Calculated properties

1. (100)-oriented In2GaTe3 surface (C2/m), thickness t = 19.2 Å: DFT-LDA (remark: doubtful: it includes the strain energy of another functional's geometry) surface energy γ 0.48 J m-2
2. (11-20)-oriented AgAlSe2 surface (R-3m), thickness t = 3.7 Å: r²SCAN surface energy γ 0.11 J m-2